formula; system; functional; remark; result
the aqueous cleavage of the Si-H bond of Si(OH)3-H by water (helped by NH3); 3 further explicit waters, etchant at 1 mol/L, associative path; DLPNO-CCSD(T)/CBS//B3LYP-D4 plus ωB97M-V/SMD solvation; "this method missed its lab check; the change with temperature is unreliable"; log10 of the Eyring rate constant per bond (s⁻¹) at 80 °C and 1 M etchant -2.2
clean monoclinic ZrO2(-111) slab; "surface Zr atom (bonded to 6 O, and to O of the adsorbate; 0.9 Å below the adsorbate-free surface's top heavy atom; one of 2 alike) beside intact adsorbed CoCp(CO)2, adsorbed at an areal density of 0.75/nm²"; r²SCAN ΔSCF on r²SCAN+rVV10 geometries; "its lab check passed, but had no case like this; less sure, as electrons probably drifted into a level that the hole pulls down; less sure for a transition metal in a compound"; "Zr 3d5/2 binding energy shift relative to the substrate peak -0.02 eV; Zr 3d5/2 core-level shift from the substrate line (final-state part only) -0.01 eV"
amorphous In-Ga-Zn-O (In:Ga:Zn = 1:1:4); "O atom (bonded to 1 In, 1 Ga and 2 Zn; 2.95 Å from the defect) at an O vacancy holding one H (charge +1; as H on metal; the missing O was bonded to 1 In, 1 Ga and 2 Zn; nearest metals Ga at 1.8 Å, Zn at 2.0 Å, In at 2.5 Å, Zn at 2.6 Å and Ga at 3.2 Å)"; r²SCAN; "not checked against measurements; a learned potential made the glass; without the cell's charged background, about 0.2 eV higher per unit of positive charge; with the core hole its sign may differ"; "O 1s BE shift (initial state only) vs. mean O BE of the defect-free film 0.43 eV; change in the atom's initial-state O 1s binding energy on introducing the defect 0.13 eV"
short-circuited RuAl(110)/Hf0.5Zr0.5O2(001)/RuAl(110) capacitor with a ferroelectric Pca2_1 film; 8 cation planes thick, ordered alloy, CsCl-type RuAl strained to fit the film, abrupt single-domain model, polarization counted from cubic fluorite, with 1/2 O added for each outermost cation at its top interface, polarized away from the top interface, at the interface that the polarization points toward; r²SCAN+rVV10; "not checked against measurements; the film reconstructed here"; "areal density of O(film)–Al(electrode) contacts 5.0 per nm²; d_min(O_film–Al_electrode) 1.83 angstrom; mean interfacial bond length between film O and electrode Al 1.92 angstrom; areal density of O(film)–Ru(electrode) contacts 7.6 per nm²; d_min(O_film–Ru_electrode) 2.16 angstrom; mean interfacial bond length between film O and electrode Ru 2.32 angstrom"